DFT results

| Crystal | Case | Method | Remark | Closest Ta···N contact distance [Å] | avg. bond-vector change (far from dopants) [Å] |
|---|---|---|---|---|---|
| free-standing (001) slab of polar orthorhombic (Pca21) ZrO₂ with 6 cation layers | polarization along c, 1×2 cell, OH⁻-capped positive face and H⁺-capped negative face with 2 of each per cell, 1 Ta replacing Zr and 1 N replacing O per 53 Å² cell, dopants at the film center | r²SCAN+rVV10 | not checked against measurements | 1.97 | 0.02 |